We ran DFT-r2SCAN on LaNi2Cu3 (P6/mmm) and found that its volume is 14.7 Å³ per atom.